First-principles data

When AlGaSc2S6 (No. 146) (uniaxial [0001] strain of +1%) is calculated with PET-OMAD-S+D3(BJ) (machine-learned potential), the energy relative to the unstrained cell is 0.515 meV/atom and the uniaxial stress, positive in tension is 0.862 GPa. We ran PET-MAD-S 1.6 (machine-learned potential) on MoGeSi (No. 107) ((001) biaxial strain, ε = -1%) and found that its energy relative to the unstrained cell is 3.722 meV/atom and its mean in-plane stress, positive in tension is -4.215 GPa. We ran PBE0+D3(BJ)-ATM on V2GaAlSe8 (No. 5) ((001) biaxial strain, ε = +1.5%) (remark: doubtful: it includes the strain energy of another functional's geometry) and found that its energy relative to the unstrained cell is 1.775 meV/atom. We ran PET-OMat-S (machine-learned potential) on SnSi4C5 (No. 160) ((10-10) biaxial strain, ε = -1%) and found that its energy relative to the unstrained cell is 3.433 meV/atom and its mean in-plane stress, positive in tension is -4.750 GPa. When Si3Ge2Sn (No. 156) ((0001) biaxial strain, ε = +0.5%) is calculated with LDA, the energy relative to the unstrained cell is 0.614 meV/atom and the mean in-plane stress, positive in tension is 0.883 GPa. We ran GGA-PBEsol on Mg4Se3S (No. 221) (sheared by +3.6% between the [001] and [110] axes) and found that its energy relative to the unstrained cell is 3.538 meV/atom and its shear stress is 1.570 GPa. We ran MACE-MPA-0+D3(BJ) (machine-learned potential) on Ti3SrBa2O9 (No. 6) (+2.4% biaxial strain parallel to (001), zero out-of-plane strain) and found that its energy relative to the unstrained cell is 13.25 meV/atom and its mean in-plane stress, positive in tension is 6.377 GPa. When MoW2 (No. 69) (+3% uniaxial deformation along [100], cell otherwise fixed) is calculated with PET-OMat-S (machine-learned potential), the energy relative to the unstrained cell is 20.10 meV/atom and the uniaxial stress, positive in tension is 12.94 GPa.